First-principles data

HSE06 hybrid DFT predicts that Ag2SiS3 [No. 14] has a calculated least direct gap of 2.71 eV. HSE06 hybrid DFT predicts that PdTeIBr [P-1] has a calculated least direct gap of 0.95 eV. HSE06 hybrid DFT predicts that In5P3S3 [No. 25] has a calculated least direct gap of 1.70 eV. HSE06 hybrid DFT predicts that trisodium thioantimonite [No. 198] has a calculated least direct gap of 3.30 eV and a calculated band gap with spin-orbit coupling of 3.15 eV. HSE06 hybrid DFT gives EuIr4In2Ge4 [I-42m] a calculated least direct gap of 0.81 eV. HSE06 hybrid DFT gives K4Au6S5 [No. 190] a calculated least direct gap of 2.29 eV. HSE06 hybrid DFT predicts that Mg2HgSe3 [No. 9] has a calculated least direct gap of 2.15 eV and a calculated band gap with spin-orbit coupling of 2.04 eV. HSE06 hybrid DFT gives Hg3TeS2 [No. 5] a calculated least direct gap of 1.38 eV. HSE06 hybrid DFT predicts that karrooite (magnesium dititanate) [No. 63] has a calculated least direct gap of 4.54 eV. Measurements on it find a band gap of 3.4 eV (pseudobrookite). HSE06+D3 predicts that aluminium sulphide [No. 164] has a calculated least direct gap of 2.71 eV, a density of 2.83 g/cm³ and an energy above competing phases of 73 meV/atom. As measured, Al2S3 (P61) has a band gap of 4.1 eV. As measured, Al2S3 (wurtzite) has a density of 2550 kg/m³. r2SCANh predicts that ZnInGaSe4 [No. 82] has a calculated least direct gap of 2.28 eV, a calculated band gap with spin-orbit coupling of 2.14 eV, a density of 5.24 g/cm³ and an energy above competing phases of 4 meV/atom. B3LYP gives HgCd2Te3 [No. 9] a calculated least direct gap of 0.92 eV, a density of 5.99 g/cm³ and an energy above competing phases of 3 meV/atom. r2SCANh gives ScB3O6 [No. 5] a calculated least direct gap of 6.13 eV, a density of 2.52 g/cm³ and an energy above competing phases of 43 meV/atom. r2SCANh predicts that Ga2SiSe [No. 122] has a calculated least direct gap of 2.01 eV, a calculated band gap with spin-orbit coupling of 1.77 eV, a density of 4.44 g/cm³ and an energy above competing phases of 35 meV/atom. HSE06 hybrid DFT predicts that magnesium chromate(VI) [No. 63] has a calculated least direct gap of 3.86 eV. HSE06 hybrid DFT gives BaFeN2 [Cmce] a calculated least direct gap of 1.75 eV. HSE06 hybrid DFT gives GaSiO3 [No. 162] a calculated least direct gap of 5.44 eV. HSE06 hybrid DFT predicts that Al2BiAs [No. 115] has a calculated least direct gap of 0.79 eV and a calculated band gap with spin-orbit coupling of 0.26 eV. HSE06 hybrid DFT predicts that AgGa3As2Te2 [P-4m2] has a calculated least direct gap of 0.76 eV and a calculated band gap with spin-orbit coupling of 0.60 eV. HSE06 hybrid DFT gives CuMg3O4 [No. 221] a calculated least direct gap of 1.62 eV. HSE06 hybrid DFT predicts that Cs2Cu2Sb2Se5 [No. 2] has a calculated least direct gap of 1.68 eV. r2SCANh predicts that CdInAsS [No. 29] has a calculated least direct gap of 1.32 eV, a calculated band gap with spin-orbit coupling of 1.25 eV, a density of 5.19 g/cm³ and an energy above competing phases of 24 meV/atom. HSE06 hybrid DFT predicts that trivanadium tetrasulfide [No. 12] has a calculated least direct gap of 0.41 eV. r2SCAN+U predicts that MnCr2O8 [No. 58] has a calculated least direct gap of 1.93 eV. r2SCAN meta-GGA predicts that HgGa2Se3 [No. 11] has a calculated least direct gap of 1.32 eV. HSE06 hybrid DFT gives As16S17 [No. 1] a calculated least direct gap of 2.32 eV. HSE06 hybrid DFT predicts that Cu2MgSiS4 [No. 121] has a calculated least direct gap of 2.98 eV. When Cu2MgSiS4 (orthorhombic, Pmn21) is measured, the band gap is 3.2 eV. HSE06 hybrid DFT gives La3BiO6 [I213] a calculated least direct gap of 3.88 eV. HSE06 hybrid DFT predicts that Zn4TeS3 [R3m] has a calculated least direct gap of 1.19 eV. HSE06 hybrid DFT predicts that RaP8 [P-1] has a calculated least direct gap of 1.82 eV. HSE06 hybrid DFT predicts that Cu2ZnIn2S5 [No. 8] has a calculated least direct gap of 1.16 eV. HSE06 hybrid DFT predicts that monoclinic scandium oxide fluoride has a calculated least direct gap of 6.53 eV.